* beta-Si3N4 in P63/m, C on Si's site next to interstitial H, net spin 1 μB at charge 0 and 0 μB at charge -1, in a metastable form at charge -1: r2SCAN (remark: one charge is never the lowest (negative U); it has rearranged away from the named sites; such values missed their lab check) emission FWHM at 0 K for hole capture in charge state -1 0.57 eV
* monoclinic HfO₂ in P2₁/c, complex of the hydrogen interstitial and the hydrogen interstitial (Hᵢ–Hᵢ), net spin 0 μB at charge +2 and 1 μB at charge +1: DD-r2SCAN (remark: one charge is never the lowest (negative U); the pair isn't bound at some charges; the host also self-traps holes; such values missed their lab check) emission FWHM at 0 K for hole capture in charge state +1 0.55 eV
* 4H-SiC in P63mc, Mg on Si's site, on the quasi-cubic site of Si, net spin 3 μB at charge +1 and 2 μB at charge 0: DD-r2SCAN (remark: such values missed their lab check) free-to-bound emission linewidth at 0 K (electron capture in charge state +1) 0.39 eV
* Si-I, complex of tin at a substitutional site and platinum at a substitutional site (Sn_{Si}–Pt_{Si}), net spin 0 μB at charge 0 and 1 μB at charge -1: HSE06 (remark: the spin is unsure; such values missed their lab check) emission FWHM at 0 K for hole capture in charge state -1 0.11 eV
* wurtzite GaN in P63mc, Hg on Ga's site, net spin 2 μB at charge +1 and 1 μB at charge 0: HSE06 (remark: such values missed their lab check) free-to-bound emission linewidth at 0 K (electron capture in charge state +1) 0.33 eV
* quartz (SiO₂) in P3₂21, osmium incorporated on the silicon sublattice (Os_{Si}), net spin 2 μB at charge -2 and 3 μB at charge -3: DD-r2SCAN (remark: a lower electronic state was found; an unsure charge correction; such values missed their lab check) emission FWHM at 0 K for hole capture in charge state -3 0.59 eV
* zinc-blende Si₀.₅Ge₀.₅, cobalt incorporated on the silicon sublattice (Co_{Si}), an ordered alloy, net spin 1 μB at charge 0 and 2 μB at charge -1: HSE06 (remark: may be a broken-symmetry spin state; such values missed their lab check) free-to-bound emission linewidth at 0 K (electron capture in charge state 0) 0.08 eV